First-principles data

β-CK2O3 (space group C2/c), neutral O vacancy defect (site 2 of 2), 36 atoms per supercell
functional: r²SCAN
avg. 1NN radial relaxation around the defect (+ outward, − inward): -0.306 Å
largest displacement magnitude among host-lattice atoms: 0.306 Å

CuPt-ordered GaP0.5As0.5 (space group R3m), neutral P antisite on the Ga site (next to 1 Ga and 3 P), 28 atoms per supercell
functional: PBE
avg. 1NN radial relaxation around the defect (+ outward, − inward): 0.033 Å
largest displacement magnitude among host-lattice atoms: 0.143 Å